* a-Al2O3 slab with 7.2 surface OH per nm², reaction [C6H5O]* + MoCl5 → Cl* + [C6H5O]MoCl4 at a full inhibitor layer of phenol (bound by phenol + OH* → C6H5O* + H2O; 3.6 per nm²), less one molecule per cell,, cell footprint 1.11 nm², gas pressure set to 10 Pa: transition-state theory on optB88-vdW//r2SCAN+rVV10 (remark: not checked against measurements; from a constrained structure, not a true saddle; one patch of a glass that a learned potential made; the products lie above the transition state; the separated products may be too high; the slab has a lower form; with estimated vibrations) log10 of the net turnover frequency in s⁻¹ at 250 °C, neglecting competing reactions 2.3, log10 of the net turnover frequency in s⁻¹ at 400 °C, neglecting competing reactions 2.9, log10 of the net turnover frequency in s⁻¹ at 550 °C, neglecting competing reactions 2.5
* clean tungsten (110) surface, reaction Mo(cht)(CO)3 → C10H7MoO3* + H* (by C-H scission; Mo(cht)(CO)3 = tricarbonyl(cycloheptatriene)molybdenum) at a full inhibitor layer of (dimethylamino)trimethylsilane (bound by SiMe3(NMe2) → SiC5H14N* + ½ H2; 2.0 per nm²), less one molecule per cell,, cell footprint 1.48 nm², gas pressure set to 10 Pa: transition-state theory on rev-vdW-DF2//r2SCAN+rVV10 (remark: not checked against measurements; an unconfirmed saddle; assumes that the H is carried off; other bonds change too; with estimated vibrations) log10 of the net turnover frequency in s⁻¹ at 150 °C, neglecting competing reactions 4.1, log10 of the net turnover frequency in s⁻¹ at 250 °C, neglecting competing reactions 4.1, log10 of the net turnover frequency in s⁻¹ at 350 °C, neglecting competing reactions 4.1